We ran r2SCAN meta-GGA on Al<sub>2</sub>CO [R-3m] and found that its net magnetization is 0.00 Bohr magnetons per atom.
We ran r2SCAN+rVV10 on Y2GeTe4 [C222] and found that its net magnetization is 0.00 Bohr magnetons per atom.
When Ga<sub>5</sub>Ge<sub>2</sub> [Cm] is calculated with r2SCAN meta-GGA, the net magnetization is 0.00 Bohr magnetons per atom.
We ran r2SCAN meta-GGA on RhB [P6<sub>3</sub>/mmc] and found that its ρ<sub>calc</sub> is 9.35 g/cm^3, its energy above the convex hull of competing phases is -64 meV/atom, its E<sub>coh</sub> is 6.25 eV per atom and its electronic DOS g(E<sub>F</sub>) is 0.13 per eV per atom.
When SrScO<sub>2</sub> [P2<sub>1</sub>/m] is calculated with r2SCAN+rVV10, the ρ<sub>calc</sub> is 3.45 g/cm^3, the energy above the convex hull of competing phases is 77 meV/atom, the E<sub>coh</sub> is 6.14 eV per atom and the electronic DOS g(E<sub>F</sub>) is 0.17 per eV per atom.
We ran r2SCAN+U on MnB<sub>4</sub>O<sub>7</sub> [Pmn2<sub>1</sub>] and found that its formation energy per atom is -2.54 eV per atom.
We ran r2SCAN meta-GGA on Cu<sub>2</sub>Al<sub>2</sub>O<sub>5</sub> [P2/m] and found that its formation energy per atom is -2.15 eV per atom.
We ran vdW-DF3-opt2 on LaBiOSeS [P4/nmm] and found that its formation energy per atom is -1.82 eV per atom.
We ran r2SCAN+rVV10 on PdH [Fm-3m] and found that its relative energy of the zinc-blende phase is -38 meV/atom.
We ran r2SCAN meta-GGA on RbAgFeF6 [Imma] and found that its net magnetization is 0.00 Bohr magnetons per atom.
We ran r2SCAN meta-GGA on Sc<sub>3</sub>Ge [Pnma] and found that its net magnetization is 0.00 Bohr magnetons per atom.
When SrSnC [Cmcm] is calculated with r2SCAN meta-GGA, the volume per atom is 25.1 Å³/atom.